Simulation summary

CrPt$_5$ (No. 123) | r²SCAN | formation energy: -0.14 eV/atom
InGa$_2$Sb$_3$ (No. 36) | MACE-MPA-0 (machine-learned potential) | formation energy: -0.15 eV/atom
YbFe$_4$Ge$_2$ (No. 136) | rMS-RPBEl (remark: doubtful: it includes the strain energy of another functional's geometry) | formation energy: -0.19 eV/atom
BaMn2Al9 (P6/mmm) | optB88-vdW (remark: doubtful: it includes the strain energy of another functional's geometry) | formation energy: -0.29 eV/atom
Hf$_2$TaRu (No. 123) | r2SCAN+SOC | formation energy: -0.36 eV/atom
KCl2 (C2/m) | r²SCAN | formation energy: -1.52 eV/atom
ordered Sr$_{0.5}$Ca$_{2.5}$V$_2$O$_7$ (No. 38) | HSE06 (remark: doubtful: it includes the strain energy of another functional's geometry) | formation energy: -2.78 eV/atom
NbCl$_4$ (No. 12) | LDA (remark: doubtful: it includes the strain energy of another functional's geometry) | formation energy: -1.55 eV/atom; vs measured: formation enthalpy -694.5 kJ/mol (298 K)
Y$_8$Zn$_2$In (No. 12) | PBEsol | formation energy: -0.23 eV/atom
CsYCdBr$_6$ (No. 149) | optB88-vdW (remark: doubtful: it includes the strain energy of another functional's geometry) | formation energy: -1.87 eV/atom
CsKNiCl$_5$ (No. 44) | PBEsol | formation energy: -1.32 eV/atom
Ni$_3$GeSi$_2$ (No. 11) | SevenNet-0 (machine-learned potential) | formation energy: -0.37 eV/atom